DFT results

[r2SCAN meta-GGA] HfV₃CN₂ (Imm2): density = 8.201 g/cm³, mean distance to the nearest neighbour = 2.007 Å, lattice constant a = 4.245 Å, lattice constant b = 4.315 Å, lattice constant c = 8.210 Å, mean distance from the V site to its first shell of neighbours = 2.098 Å
[r2SCAN meta-GGA] CoNiV2As4 (P-3m1): density = 7.414 g/cm³, mean distance to the nearest neighbour = 2.404 Å, lattice constant a = 3.437 Å, lattice constant c = 11.37 Å, mean distance from the As site to its 6 nearest neighbours = 2.443 Å
[DFT (PBEsol)] Pt₄AgPdPb₂ (I4/mmm): density = 17.19 g/cm³, mean distance to the nearest neighbour = 2.883 Å, lattice constant a = 5.792 Å, lattice constant c = 8.116 Å, mean distance from the Pb site to its 12 nearest neighbours = 2.887 Å
[r2SCAN meta-GGA] Ti₂MoCu (Fm3̄m): density = 7.096 g/cm³, mean distance to the nearest neighbour = 2.687 Å, lattice constant a = 6.205 Å, mean distance from the Cu site to its 8 nearest neighbours = 2.687 Å